DFT results

KRbLi2Cd2O4 (Cm, No. 8) by MACE-MPA-0 (machine-learned potential) -> formation energy -1.38 eV atom⁻¹
In3GaSeS3 (Pm, No. 6), -3% isotropic strain within the (001) plane by DFT-PBEsol (remark: doubtful: it relaxed to a cell whose proportions differ from the given one's by over 8%) -> V/N 21.8 Å³/atom